DFT results

| Crystal | System | Theory | Remark | Result |
|---|---|---|---|---|
| Hf on Si's site near the interface of orthorhombic Hf0.5Zr0.5O2(100) on amorphous SiO2 | 1.0 Å into the amorphous SiO2 from interface 2, at a site bonded to 5 O | TASK | one site in one model; involves a charge at which the stack's own anions bond to each other; the same calculation in HSE06 missed its lab check | (+2/0) charge transition level above the VBM of orthorhombic Hf0.5Zr0.5O2 0.91 eV |
| interstitial H near the orthorhombic Hf0.5Zr0.5O2(100)/amorphous Al2O3 interface | 5.4 Å inside a-Al2O3 from interface 2, coordinated by 1 O (q = +1) or 2 Al (q = -1) | HISS | one site in one model; a metastable level in HSE06; its depth differs with its charge; the same calculation in HSE06 missed its lab check | (0/-1) charge transition level above the VBM of orthorhombic Hf0.5Zr0.5O2 2.85 eV |